First-principles data

intermetallic Ca₂RhPt₃ (R3̄m), neutral Cᵢ center, pure-element reservoirs, 24-atom supercell; HSE (remark: doubtful: it includes the strain energy of another functional's geometry); formation energy 2.51 eV
intermetallic Au₄Ag₅In (C2/m); GGA-PBEsol; volume 17.2 Å³ per atom
intermetallic Ta₄Cr, (100) film, ~7 Å thick ({210} of the parent cubic lattice), outermost Ta replaced by V; GGA-PBEsol (remark: doubtful); magnetic moment 0.21 μB per atom
La2Pd4ZnHg3 (C222); r²SCAN; density 10.50 g/cm³; mean distance to the nearest neighbour 2.762 Å; lattice constant a 5.917 Å; lattice constant b 12.36 Å; lattice constant c 5.927 Å; mean distance from Zn to its 8 nearest neighbours 2.781 Å